PBEsol run on TlTaF6 (110) surface (Fm-3m, No. 225), slab thickness = 10.0 Å finished: surface energy = 0.11 J/m²
r²SCAN run on yttrium monoaluminate (YAlO3) (Pnma, No. 62), (001) face, slab thickness = 10.3 Å finished: surface energy = 1.80 J/m²
BEEF-vdW run on TaRu2 (I41/amd), (001) surface, 12.0 Å film (remark: doubtful: it includes the strain energy of another functional's geometry) finished: surface energy = 2.74 J/m²
HSE06 run on hcp Ag (P63/mmc), (10-11) surface, 8.8 Å film (remark: doubtful: it includes the strain energy of another functional's geometry) finished: surface energy = 0.82 J/m² [measured: Ag (Fm-3m): mean surface energy = 1.13 J/m² (solid-vapor)]
optB86b-vdW run on YCu4P2 (001) surface (P42/mnm, No. 136), slab thickness = 7.5 Å (remark: doubtful: it includes the strain energy of another functional's geometry) finished: surface energy = 1.45 J/m²
HISS run on CdZnS2 (Cm), (010) surface, 3.9 Å film (remark: doubtful: it includes the strain energy of another functional's geometry) finished: surface energy = 0.37 J/m²
PET-OMat-S (machine-learned potential) run on Mn3Co (0001) surface (P63/mmc, No. 194), slab thickness = 5.8 Å finished: surface energy = 2.66 J/m²
vdW-DF-C09 run on Ta2W4Mo (010) surface (Cm, No. 8), slab thickness = 9.0 Å (remark: doubtful: it includes the strain energy of another functional's geometry) finished: surface energy = 3.65 J/m²
PET-MAD-S 1.6 (machine-learned potential) run on Ta2NbRu3 (110) surface (P4/mmm, No. 123), slab thickness = 4.3 Å finished: surface energy = 2.51 J/m²
PET-OMAD-S (machine-learned potential) run on LaIr (10-10) surface (P63/mmc, No. 194), slab thickness = 3.8 Å finished: surface energy = 1.06 J/m²
HISS run on strontium mononitride (SrN) (C2/m, No. 12), (001) face, slab thickness = 13.3 Å (remark: doubtful: it includes the strain energy of another functional's geometry) finished: surface energy = 0.53 J/m²
PET-OMat-S (machine-learned potential) run on Zr2Ti2C3 (001) surface (C2/m, No. 12), slab thickness = 10.5 Å finished: surface energy = 1.65 J/m²
LDA run on V4ZnGeC2 (P-6m2), (11-20) surface, 4.4 Å film (remark: doubtful: it includes the strain energy of another functional's geometry) finished: surface energy = 2.97 J/m²
LDA run on Ir3Ni (I4/mmm), (100) surface, 3.7 Å film (remark: doubtful: it includes the strain energy of another functional's geometry) finished: surface energy = 3.58 J/m²
HSE06 run on Hf3N (11-20) surface (P6322, No. 182), slab thickness = 8.3 Å (remark: doubtful: it includes the strain energy of another functional's geometry) finished: surface energy = 2.84 J/m²
HSE06 run on SrCuGe (11-20) surface (P63/mmc, No. 194), slab thickness = 6.2 Å (remark: doubtful: it includes the strain energy of another functional's geometry) finished: surface energy = 0.92 J/m²
TM run on NiBiSe (001) surface (P213, No. 198), slab thickness = 12.3 Å (remark: doubtful: it includes the strain energy of another functional's geometry) finished: surface energy = 0.71 J/m²
HSE06 run on Cd2HgSeTe2 (Cmc21), (010) surface, 11.7 Å film finished: surface energy = 0.17 J/m²
PET-OMat-S (machine-learned potential) run on tetragonal molybdenum(IV) oxide (110) surface, slab thickness = 6.5 Å finished: surface energy = 1.13 J/m²
HSE06 run on SrAgIn (P-62m), (10-10) surface, 6.7 Å film (remark: doubtful: it includes the strain energy of another functional's geometry) finished: surface energy = 0.66 J/m²
r2SCAN+SOC run on Al5P2Sb3 (100) surface (Imm2, No. 44), slab thickness = 4.2 Å (remark: doubtful: it includes the strain energy of another functional's geometry) finished: surface energy = 0.58 J/m²
HISS run on potassium manganese trichloride (KMnCl3) (P21/m, No. 11), (010) face, slab thickness = 7.8 Å (remark: not the ground state; doubtful: it includes the strain energy of another functional's geometry) finished: surface energy = 0.12 J/m²
r²SCAN run on FeTi2Si2 (100) surface (P4/mbm, No. 127), slab thickness = 9.0 Å (remark: doubtful) finished: surface energy = 2.42 J/m²
PET-OMAD-S+D3(BJ) (machine-learned potential) run on KBrF6 (R-3m), (11-20) surface, 7.7 Å film finished: surface energy = 0.12 J/m²
r2SCAN+SOC run on Pd2Bi (010) surface (Cmc21, No. 36), slab thickness = 18.2 Å (remark: doubtful: it includes the strain energy of another functional's geometry) finished: surface energy = 0.84 J/m²
PET-OMat-S (machine-learned potential) run on Ba2Mg6In (100) surface (C2/m, No. 12), slab thickness = 10.6 Å finished: surface energy = 0.41 J/m²
PBEsol run on SmTlS2 (11-20) surface (R-3m, No. 166), slab thickness = 6.1 Å finished: surface energy = 0.68 J/m²
r²SCAN run on SrAg2GaSi (I4mm), (100) surface, 8.9 Å film finished: surface energy = 0.93 J/m²
HSE12s run on Hf2TaC2N (P3m1), (11-20) surface, 8.0 Å film (remark: doubtful: it includes the strain energy of another functional's geometry) finished: surface energy = 3.46 J/m²
r²SCAN run on Pb3SSe2 (C2/c), (010) surface, 6.4 Å film finished: surface energy = 0.62 J/m²
PBEsol run on Au2CuSn3 (C2/m), (100) surface, 6.5 Å film finished: surface energy = 0.94 J/m²
LDA run on Mg4In3Ga (P4/mmm), (110) surface, 6.8 Å film (remark: doubtful: it includes the strain energy of another functional's geometry) finished: surface energy = 0.73 J/m²